Computed values

Sr2ZnMoN4 in Pmmn; r2SCAN meta-GGA; energy separation ΔE to the next valence band 0.00 eV
orthorhombic As1 Li1 O5 Ti1 in Pnma; r2SCAN meta-GGA; electron DOS effective mass 22 m0; effective DOS N<sub>c</sub> (T = 300 K) 2.6e+21 cm⁻³; energy separation to the next conduction band 0.00 eV; effective mass of holes 3.1 m0; hole DOS effective mass 5.1 m0; 300 K effective density of valence-band states N<sub>V</sub> 2.9e+20 cm⁻³
hexagonal B2 Er1 Ir3 in P6/mmm; r2SCAN meta-GGA; real part of the dielectric function at 633 nm 8.7; ε″(633 nm) 16
tetragonal Nb1 Ti5 Zn4 in P4/mmm; r2SCAN meta-GGA; mean net atomic charge of Ti from Bader analysis 1.01 e; mean net atomic charge of Nb from Bader analysis -0.75 e; mean net atomic charge of Zn from Bader analysis -1.08 e
Sc3Pd4Cu in R-3m; r2SCAN meta-GGA; mean net atomic charge of Sc from Bader analysis 1.62 e; mean net atomic charge of Pd from Bader analysis -1.19 e; mean net atomic charge of Cu from Bader analysis -0.09 e
Ti<sub>5</sub>Si<sub>2</sub>C<sub>3</sub> MAX phase; r2SCAN meta-GGA; zz component of the Si electric-field-gradient tensor in its principal axis system -8.46 ×10²¹ V/m²; Si quadrupolar asymmetry parameter η<sub>Q</sub> 0.00
monoclinic C3 O1 S2 Y6 in C2/m; r2SCAN meta-GGA; ε″ (interband, 3 eV) 5.3; ε″ (interband, 5 eV) 6.4
triclinic Hf1 Nb1 Zr3 in P-1; r2SCAN meta-GGA; magnitude of C<sub>Q</sub>(Nb) 37.3 MHz; highest ν<sub>NQR</sub>(Nb) 5.92 MHz